When a neutral vacant gallium site (VGa) (site 3 of 3) in tetragonal Ba2In3Ga4Sn (#115) (30-atom supercell, elemental reference states) is calculated with DFT-HSE06 (remark: doubtful: it includes the strain energy of another functional's geometry), the E_form is 0.75 eV.